First-principles data

PBEsol ΔSCF on r2SCAN+rVV10 geometries run on CH3-functionalized a-SiO2 with 4.1 Si-CH3 sites per nm², C atom (bonded to 3 H and Al; one of 2 alike) of intact adsorbed AlMe2(OiPr), adsorbed at a surface density of 0.69 × 10¹⁴ per cm² (remark: not checked against measurements; one small patch, and a learned potential made the glass) finished: C 1s core-level shift with respect to C bound to 3 H and Al in gaseous dimethylaluminum isopropoxide = -1.58 eV